Computed values

PBEsol ΔSCF on r²SCAN geometries run on 2H-tungsten diselenide, Va_W–Va_W, 2H polytype, at the measured lattice, charge 0, atom: Se with 2 W at 2.47 to 2.54 Å, 2.5 Å from the defect (remark: such values missed their lab check, which had only other elements) finished: change in selenium 3d binding energy from its perfect-crystal value = -0.97 eV